First-principles data

* Hf$_5$Au (C2/m): DFT (PBEsol) volume 20.5 Å³/atom
* YSbSe$_3$ (Cc), at the lattice parameters of BiSbSe$_3$: HSEsol computed smallest direct gap 1.283 eV
* Cd$_7$S$_5$SeTe (R3m): MACE-MPA-0 (machine-learned potential) bulk modulus 62 GPa
* Co3Pd2Fe3 (P3m1): DFT (LDA) (remark: doubtful) energy of formation 0.13 eV/atom
* Pd$_3$NiZn$_2$ (P4/mmm): MS0 net moment 0.17 μB/atom
* Hf$_4$CrC$_2$N$_3$ (I4mm), at the lattice parameters of Ti$_4$CrC$_2$N$_3$: hybrid DFT (HSE06) net moment 0.26 μB/atom
* Ba3SnS4 (P4/mmm): BEEF-vdW hole mass (harmonic mean over directions) 0.279 m_e
* SrTaNO2 (Ima2): vdW-DF2 hole mass (harmonic mean over directions) 0.485 m_e
* Ga$_2$Al$_3$BAs$_6$ (Cm), under biaxial strain of -1.2% in the (010) plane: GFN1-xTB (tight binding) volume 20.6 Å³/atom
* Ta$_2$Nb$_2$VC$_5$ (R3m), under biaxial strain of -0.75% in the (0001) plane: DFT (r2SCAN) density of states within about 0.2 eV of the Fermi level 0.375 states/eV per atom, mean in-plane stress, positive in tension -4.633 GPa
* Ni5Sn (Cmmm), +3% biaxial strain in the (001) plane: DFT (r2SCAN) lattice constant a 3.787 Å, lattice constant b 10.93 Å, lattice constant c 3.497 Å, density 9.457 g/cm³, mean distance to the nearest neighbour 2.468 Å, shortest distance from Ni to its first shell of neighbours 2.416 Å
* Si$_2$BGe (C2/m), at the lattice parameters of Si$_2$CGe: DFT (r2SCAN) mean Fermi velocity 8.562 10⁵ m/s